First-principles data

According to ωB97M-V/SMD//B3LYP-D4 with no outer waters, [WOCl(OH)4]2- (solvent: water) (octahedrally coordinated, doublet spin state) has a Wiberg bond order from W to Cl of 0.43, a Wiberg bond order from W to oxo of 1.62, a lowest Wiberg bond order from W to hydroxide of 0.53 and a highest Wiberg bond order from W to hydroxide of 0.69.